First-principles data

| crystal | space group | case | observed | theory | remark | result |
|---|---|---|---|---|---|---|
| MgCu2GeTe4 | I-42m | - | - | Boltzmann equation in r2SCAN+rVV10 | - | proportion of κL due to wave-like phonon tunnelling at 300 K (Boltzmann equation, r2SCAN) 1.23 %; lattice thermal conductivity anisotropy ratio κ_max/κ_min at 300 K (BTE, r2SCAN) 1.28; lowest directional κL at 300 K (r2SCAN, phonon BTE) 5.22 W/(m K); mean fractional phonon linewidth at T = 300 K from r²SCAN Boltzmann transport calculations 1.33 %; average κ_lat (r2SCAN+vdW, 300 K) 6.19 W/(m K) |
| Zr3GaN2 | P6_3/mmc | - | - | DFT (r2SCAN) | - | phonon-limited resistivity at 300 K along the most conductive direction (r2SCAN, with any spin-orbit correction) 67.41 uOhm cm |
| scheelite YLiF4 | - | - | - | r2SCAN, from the elastic constants | - | longitudinal elastic wave velocity of the polycrystalline aggregate 5.75 km s⁻¹; transverse elastic wave velocity vt of the polycrystalline material 2.90 km s⁻¹; ΘD (elastic) 421 K |
| BaHgSn | P63/mmc | gap: HSE06 | - | Meep, on r2SCAN+rVV10 | - | mask-induced best-focus difference between two pitches 14.9 nm; contrast of the reticle's dense line/space pattern 93.7 % |
| AuGaSn | P4/nmm | - | - | DFT (r2SCAN) | - | phonon-limited resistivity at 300 K along the most conductive direction (r2SCAN) 16.72 uOhm cm; r2SCAN electrical resistivity anisotropy ratio (max/min) 1.32; phonon contribution to the resistivity at 77 K (Ziman formula, r2SCAN meta-GGA) 4.03 uOhm cm; phonon-limited temperature coefficient of resistivity α (r2SCAN, 300 K) 0.341 % per K; Drude relaxation time at 300 K (r2SCAN) 6.3 fs; unscreened plasma frequency ωp from the r²SCAN functional 6.53 eV |
| Ba2In2O5 | Ima2 | - | - | G0W0@r2SCAN, with spin-orbit coupling where it matters, at 300 K | - | m*_DOS (electrons, G0W0) 0.26 m0 |
| L12 Ni3Ge | - | - | - | DFT (PBEsol) | - | minimum directional plasma frequency 1.78 eV; free-carrier plasma frequency along the direction where it is highest 1.78 eV; plasma frequency ωp along a 1.78 eV; plasma frequency for light polarized along b 1.78 eV; ωp,c 1.78 eV; Fermi velocity (RMS average) 1.53 10⁵ m/s |
| BeCd3Te4 | P-43m | - | - | derived from HSE06 and from r2SCAN's bands fitted to HSE06's (with spin-orbit coupling) | - | calculated SOC-corrected band gap 1.80 eV |
| ZrSeS | P3m1 | - | - | the Wannier-Mott model (on r2SCAN's masses and permittivity) | by the Wannier-Mott model | calculated electron–hole binding energy counted in the optical gap E_opt 0.05 eV |
| VCaO2 | Fd-3m | - | - | r2SCAN+U | - | shear modulus 97 GPa; modulus of elasticity 238 GPa |
| NaCaTa2O6 | R32 | - | - | G0W0@r2SCAN | - | G0W0 band narrowing at the Fermi level (r2SCAN starting point) 5 %; G0W0 occupied bandwidth (r2SCAN starting point) 0.61 eV; Fermi-level renormalisation factor Z from single-shot GW on r²SCAN 0.637 |
| luzonite (Cu3AsS4) | - | temperature: 300 | - | Boltzmann equation in r2SCAN+rVV10 | - | mean fractional phonon linewidth at T = 300 K from r²SCAN Boltzmann transport calculations 2.55 %; proportion of κL due to wave-like phonon tunnelling at 300 K (Boltzmann equation, r2SCAN) 3.37 % |
| Hf2Mo2C3 | C2/m | (201) surface | - | DFT (r2SCAN) | - | WF 3.89 eV |
| 1T-GeI2 | - | gap: HSE06 | - | r2SCAN with the gap of HSE06, with independent particles | - | highest principal refractive index n_max (λ → ∞) 2.92; effective single-oscillator energy 4.4 eV |
| SnGa2MgN4 | I-42m | - | - | Boltzmann equation in r2SCAN | - | proportion of κL due to wave-like phonon tunnelling at 300 K (Boltzmann equation, r2SCAN) 0.22 %; lattice thermal conductivity anisotropy ratio κ_max/κ_min at 300 K (BTE, r2SCAN) 1.03; lowest directional κL at 300 K (r2SCAN, phonon BTE) 65.85 W/(m K); mean fractional phonon linewidth at T = 300 K from r²SCAN Boltzmann transport calculations 0.41 %; average lattice thermal conductivity at 300 K (r2SCAN) 66.6 W/(m K) |
| RuInCa2O6 | C2/m | - | - | DFT (r2SCAN) | - | formation energy from the elements -2.20 eV per atom |
| VAlO4 | P-1 | - | - | r2SCAN, Reuss's bound at 300 K | - | bulk modulus (Reuss bound) at 300 K calculated with r²SCAN 119.5 GPa |
| RbIO3 | R3m | - | - | the Bethe-Salpeter equation for an X-ray absorption spectrum (on r2SCAN's bands) | - | X-ray absorption cross section at the first maximum of the oxygen K edge from the Bethe–Salpeter equation 2.74 Mb |
| SnZnSbP | I2_12_12_1 | - | - | DFT (r2SCAN) | - | magnetic moment 0.00 Bohr magnetons per atom |
| Rh3Ca4C5 | C2/m | - | - | DFT (r2SCAN) | - | magnetic moment 0.00 Bohr magnetons per atom |
| Au3Hg7 | C2/m | - | - | DFT (r2SCAN) | - | magnetic moment 0.00 Bohr magnetons per atom |
| UGdLiF8 | I-4 | - | - | r2SCAN+U | - | bulk modulus B0 56 GPa |
| Nb3Ga2 | P4/mbm | - | - | anisotropic Eliashberg theory in r2SCAN | - | superconducting transition temperature from anisotropic Eliashberg theory in r2SCAN, including any correction for spin-orbit coupling 0.0 K |
| 2H-ZnS | - | - | ZnS (β, F-43m): static permittivity 8.3 | HSEsol | - | low-frequency dielectric constant 8.0 |